Simulation summary

formula & symmetry & system & theory & remark & result \\
\hline
AuCu₄ & Immm, #71 & (010) surface plane, 5.3 Å film & r²SCAN & doubtful: the k-mesh, or the interpolation on it, may be too coarse & work function Φ 4.56 eV \\
SrMg₂Ag₄ & - & (100) surface slab, about 11 Å thick (on the ordered crystal's own axes), with Au for the outermost Ag & GGA-PBEsol & doubtful & mean density of states in a window of roughly ±0.2 eV centred on EF 0.451 states/eV per atom \\